First-principles data

| crystal | system | functional | remark | result |
|---|---|---|---|---|
| Be–Al pair (neutral atoms, isolated) | lowest-energy state found, ratio of the interatomic potential to the unscreened nuclear repulsion | scalar-relativistic r2SCAN | not checked against measurements | screening function (0.05 Å apart) 0.717; screening function (0.07 Å apart) 0.643; screening function (0.1 Å apart) 0.549; screening function (0.125 Å apart) 0.483; screening function (0.15 Å apart) 0.428; screening function (0.2 Å apart) 0.343 |
| Ti–Ta pair (neutral atoms, isolated) | lowest-energy state found, ratio of the interatomic potential to the unscreened nuclear repulsion | scalar-relativistic r2SCAN | not checked against measurements; r2SCAN's free Ti atom has a configuration that isn't the lowest in CCSD(T); lacks spin-orbit coupling, which matters here | screening function (1 Å apart) 0.00549; screening function (1.1 Å apart) 0.00366; screening function (1.2 Å apart) 0.00238; screening function (1.3 Å apart) 0.00148; screening function (1.4 Å apart) 0.000863; screening function (1.5 Å apart) 0.000446 |